DFT results

Within PBEsol+SOC, EuNi2Sb2 (I4/mmm) is found to have a net magnetic moment μ of 1.4 μ_B/atom. Within GGA-PBEsol, Gd2CoAl4Sn2 (I4/mmm) is found to have a net magnetic moment μ of 1.6 μ_B/atom. Ni7Cu2 (P-31m) (at 8 GPa) was studied in r²SCAN, where its net magnetic moment μ equals 0.5 μ_B/atom. Within r²SCAN, FeCo2Ni (I-4m2, tetragonal) is found to have a net magnetic moment μ of 1.8 μ_B/atom. Within HSE, Mn2GeSe4 (I-42m, tetragonal) (-0.8% axial strain in the [001] direction) is found to have a net magnetic moment μ of 0.0 μ_B/atom. Within HSEsol, FeCN2 (P-6m2, hexagonal) is found to have a net magnetic moment μ of 0.0 μ_B/atom. Within SCAN, MgCoFe2B (P4/mmm, tetragonal) is found to have a net magnetic moment μ of 1.2 μ_B/atom. Within TM, Cr3Se4 (P-1) is found to have a net magnetic moment μ of 0.0 μ_B/atom. Mn2IrO4 (P2/m, monoclinic) was studied in optB88-vdW, where its net magnetic moment μ equals 1.3 μ_B/atom. Ba2FeNbO6 (P4/mmm, tetragonal) (P4/mmm before relaxation) was studied in HSEsol, where its net magnetic moment μ equals 0.5 μ_B/atom. Within GGA-PBEsol, La3TiAl2O9 (P-3m1, trigonal) is found to have a net magnetic moment μ of 0.1 μ_B/atom. Within HSE, KIn2TiCl6 (R3, rhombohedral) (-3% strain along the [1-100] axis, no transverse cell relaxation) is found to have a net magnetic moment μ of 0.1 μ_B/atom.